{"compound": "NbGaO₄", "space_group": "C2/m", "method": "RPA@r²SCAN", "enthalpy of formation [eV atom⁻¹]": -2.5}